First-principles data

A Cl atom (bonded to W) of intact adsorbed WCl6 on hydroxylated monoclinic HfO2(-111), with 2.3 terminal OH and 2.3 bridging OH per nm² (coverage 0.76 per nm²) was studied in r²SCAN ΔSCF on r²SCAN+rVV10 geometries (remark: its lab check passed, but had no case like this; at best metastable, as a reacted form is lower; a bond of the surface opens; less sure, as electrons probably drifted into a level that the hole pulls down), where its core-level Cl 2p3/2 binding energy (from the vacuum level of the adsorbate-free surface, calibrated to one measured line) equals 203.62 eV.